DFT results

Formula & Symmetry & Case & Theory & Result \\
\hline
Pt2CuAl & #123 & Li incorporated on the Al sublattice (Li_{Al}), doped with 12.5% lithium & MVS & DOS within ~0.4 eV of EF 0.231 states/eV per atom \\
Sc5SiTe5 & #12 & - & r2SCAN+SOC & DOS within ~0.4 eV of EF 0.303 states/eV per atom \\
Sr2N2I & #15 & P incorporated on the N sublattice (P_{N}), site fraction 1/12 & DFT-LDA & DOS within ~0.4 eV of EF 0.421 states/eV per atom \\
VMo3Ge5Si3 & #6 & neutral Si-site vacancy (v_{Si}) (next to 2 Ge, 2 Mo and 2 V), calculated in a cell of 24 atoms & HSE06 hybrid DFT & DOS within ~0.4 eV of EF 0.333 states/eV per atom \\
Zr3TaCr8 & Cm & Mo substituting for Zr (next to 12 Cr, 3 Ta and 1 Zr), 1 in 9 & vdW-DF-cx & DOS within ~0.4 eV of EF 0.818 states/eV per atom \\
Y2ScAs2 & #127 & P incorporated on the As sublattice (P_{As}), site fraction 1/12 & HSE06 hybrid DFT & DOS within ~0.4 eV of EF 0.580 states/eV per atom \\
Zr3TiTe8 & #12 & neutral Te-site vacancy (V_{Te}) (site 4 of 4), calculated in a cell of 24 atoms & r2SCAN+D3(BJ) & DOS within ~0.4 eV of EF 0.464 states/eV per atom \\
Ag5Cu4 & #146 & Cd incorporated on the Ag sublattice (Cd_{Ag}) (site 1 of 3), site fraction 1/20 & DFT (PBEsol) & DOS within ~0.4 eV of EF 0.283 states/eV per atom \\
Co3Al3Si & #166 & - & r2SCAN meta-GGA & DOS within ~0.4 eV of EF 0.379 states/eV per atom; near-EF spin polarization 18.80 %; largest on-site spin moment 0.485 Bohr magnetons \\
Ta6C3N & R3 & - & OFR2 & DOS within ~0.4 eV of EF 0.390 states/eV per atom \\
La2Te5 & #11 & Cl incorporated on the Te sublattice (Cl_{Te}) (site 5 of 5), site fraction 1/20 & r2SCAN+D3(BJ) & DOS within ~0.4 eV of EF 0.253 states/eV per atom \\
famatinite (Cu3SbS4) & - & N incorporated on the S sublattice (N_{S}), doped with 25% nitrogen & optB88-vdW & DOS within ~0.4 eV of EF 0.530 states/eV per atom \\